{"compound": "m-hafnium oxide", "system": "N_O-Sr_Hf pair, charge -1, on the O site with 3 Hf at 2.04 to 2.14 Å, atom: Sr with 6 O at 2.27 to 2.64 Å and 1 N at 2.68 Å, part of the defect", "method": "r2SCAN ΔSCF", "remark": "such values missed their lab check, which had only other elements", "ΔEB(Sr 3d) relative to Sr_Hf (q = -2) [eV]": 1.32, "initial-state contribution to the Sr 3d core-level shift relative to substitutional Sr on the Hf site in charge state -2 [eV]": 1.29, "Sr 3d XPS shift due to final-state effects (referenced to strontium substituting for hafnium in the -2 charge state) [eV]": 0.03}
{"compound": "rhombohedral lanthanum aluminate", "system": "Sr_La-Sr_La pair, charge 0, atom: Sr with 12 O at 2.58 to 2.90 Å and 2 Al at 3.23 to 3.24 Å, part of the defect", "method": "PBEsol ΔSCF on r2SCAN geometries", "remark": "such values missed their lab check, which had only other elements", "ΔEB(Sr 3d) relative to Sr_La (q = -1) [eV]": 0.31}
{"compound": "tetragonal strontium titanate", "space_group": "I4/mcm", "system": "Pt_Ti, charge 0, atom: Sr with 12 O at 2.65 to 2.88 Å and 1 Pt at 3.38 Å, 3.4 Å from the defect", "method": "PBEsol ΔSCF on r2SCAN geometries", "remark": "such values missed their lab check, which had only other elements", "Sr 3d core-level binding energy shift from the defect-free crystal [eV]": 0.09}